DFT results

When Ba₈PtAg₂Au in P2/m is calculated with r2SCAN, the electrons per atom (filled shells, Ba 5p) is 6.0, the band centre from the Fermi level (filled shells, Ba 5p) is -14.62 eV, the electrons per atom (filled shells, Pt 5d) is 9.5, the band centre from the Fermi level (filled shells, Pt 5d) is -3.13 eV, the electrons per atom (filled shells, Ag 4d) is 9.9 and the band centre from the Fermi level (filled shells, Ag 4d) is -5.19 eV. We ran r2SCAN+rVV10 on SrZrSb2 in R-3m and found that its permittivity at 633 nm (ε1) is 2.4 and its permittivity at 633 nm (ε2) is 7.1. We ran HSE06 on CuTi₄Se₈ in F-43m and found that its calculated band gap is 0.00 eV. When C₁₈H₁₃BrN₂O in P-1 is calculated with r2SCAN+rVV10, the distance to the next valence band is 0.05 eV. When Ti₄C₂SbTe in P-6m2 is calculated with r2SCAN, the states at the Fermi level per eV per atom of its element (Ti 3d) is 0.81, the states at the Fermi level per eV per atom of its element (C 2p) is 0.062, the states at the Fermi level per eV per atom of its element (Sb 5s) is 0.018, the states at the Fermi level per eV per atom of its element (Sb 5p) is 0.54, the states at the Fermi level per eV per atom of its element (Te 5s) is 0.010 and the states at the Fermi level per eV per atom of its element (Te 5p) is 0.097. When CaMnSe₂ in R-3m is calculated with r2SCAN, the volume is 23.0 Å³/atom. When Cr3Pt5 in Cmmm is calculated with r2SCAN, the nearest neighbours (Cr–Pt) is 2.69 Å. We ran r2SCAN+U+rVV10 shifted to the HSE06 gap on TlNiFe₂Cl₈ in Cm and found that its calculated onset above band gap is 0.18 eV, its onset of direct absorption at 10 per μm is 3.19 eV, its direct absorption at 589 nm is 0.00 per μm and its efficiency of an ideal solar cell 0.5 μm thick by direct absorption is 11.5 %.